Task: estimate the vdW-DF result for tantalum at the indium position in D019 Ti3In (1 out of 6) (remark: doubtful: it includes the strain energy of another functional's geometry).
Answer: substitutional energy 0.6 eV

Q: What does MACE-MPA-0 (machine-learned potential) give for zinc at the aluminum position (site 4 of 4) in InAl2P3 (indium aluminum phosphide) (P3m1, No. 156) (1 out of 16)?
A: The substitutional energy is 0.7 eV.